{"compound": "PtCoGeSi", "space_group": "#6", "method": "GGA-PBEsol", "formation energy [eV per atom]": -0.6}
{"compound": "Ba2EuSi6", "space_group": "#164", "method": "PET-OMat-S (machine-learned potential)", "formation energy [eV per atom]": -0.4}
{"compound": "Al2PSb", "space_group": "#160", "method": "PBE+D3", "remark": "doubtful: it includes the strain energy of another functional's geometry", "formation energy [eV per atom]": -0.3}
{"compound": "Fe2Co2Ni", "space_group": "#107", "method": "MACE-MPA-0 (machine-learned potential)", "formation energy [eV per atom]": 0.0}
{"compound": "MgCd2HgSe4", "space_group": "#25", "method": "GGA-PBEsol", "remark": "doubtful: it includes the strain energy of another functional's geometry", "formation energy [eV per atom]": -0.6}
{"compound": "CdIn2SiO6", "space_group": "P-6m2", "method": "GGA-PBEsol", "remark": "doubtful: it includes the strain energy of another functional's geometry", "formation energy [eV per atom]": -1.6}
{"compound": "InGaAlP3", "space_group": "#156", "method": "r²SCAN", "formation energy [eV per atom]": -0.5}
{"compound": "WTiV2O8", "space_group": "#65", "method": "LDA", "formation energy [eV per atom]": -2.8}